When the 2D heterostructure BiOCl/WSeTe is calculated with r2SCAN+rVV10 with HSE06 band edges (remark: unreliable, as it has next to no gap), the barrier height for electrons going from WSeTe to BiOCl is -1.52 eV.
We ran r2SCAN+rVV10 with HSE06 band edges on monoclinic SrAl4O7(110) grown on cubic MnSe(100) and found that its barrier height for holes going from SrAl4O7 to MnSe is -3.18 eV and its barrier height for electrons going from MnSe to SrAl4O7 is 0.214 eV.
When the 2D heterostructure PbO/PdS2 is calculated with r2SCAN+rVV10 with HSE06 band edges (remark: this method failed a lab check: barrier for holes), the barrier height for holes going from PdS2 to PbO is -0.656 eV.
We ran r2SCAN+rVV10 with HSE06 band edges on cubic MgAl2O4(100) grown on tetragonal HfO2(001) and found that its barrier height for holes going from MgAl2O4 to HfO2 is -1.01 eV and its barrier height for electrons going from HfO2 to MgAl2O4 is -0.0423 eV.
When a bilayer of NiO2 is calculated with r2SCAN+rVV10, the work of adhesion (Wad) is 0.330 J m⁻², the interlayer shear stiffness is 26.4 GPa/nm and the vdW gap between facing atomic planes is 2.49 Å.
We ran r2SCAN+rVV10 with HSE06 band edges on tetragonal ZrO2(100) grown on SiC(110) [F-43m] and found that its barrier height for holes going from ZrO2 to SiC is -3.39 eV and its barrier height for electrons going from SiC to ZrO2 is 0.0826 eV. Experimentally, the interface of SiC with ZrO2 has a conduction band offset of 1.6 eV (ZrO2's edge is the higher, film, SiC is 4H polytype).
When cubic FeSi(100) grown on TiO2(100) [P42/mnm] is calculated with r2SCAN+rVV10 with HSE06 band edges, the barrier height for holes going from FeSi to TiO2 is 2.33 eV and the barrier height for electrons going from TiO2 to FeSi is 0.415 eV.
We ran r2SCAN+rVV10 on cubic Al(110)/orthorhombic KO(111) (remark: this method failed a lab check: work of separation) and found that its ideal work of separation (W_sep) is 0.385 J m⁻².
When orthorhombic Sb2Se3(100) grown on hexagonal PbI2(0001) [4H polytype] is calculated with r2SCAN+rVV10 with HSE06 band edges, the barrier height for holes going from Sb2Se3 to PbI2 is 1.07 eV and the barrier height for electrons going from PbI2 to Sb2Se3 is 0.208 eV.
We ran r2SCAN+rVV10 on I4/mcm Ta2Ni(211) on Fm-3m KCl(100) (remark: this method failed a lab check: work of separation) and found that its ideal work of separation (W_sep) is 0.609 J m⁻².
We ran r2SCAN+rVV10 on P-3m1 MgI2(0001) on P-3m1 CaMg2As2(0001) and found that its ideal work of separation (W_sep) is 0.269 J m⁻², its smallest cross-interface atomic separation is 3.15 Å and its interfacial dipole is -0.784 eV.
When cubic CaF2(111) grown on cubic BP(111)B is calculated with r2SCAN+rVV10 with HSE06 band edges, the barrier height for holes going from CaF2 to BP is -4.69 eV and the barrier height for electrons going from BP to CaF2 is 2.85 eV.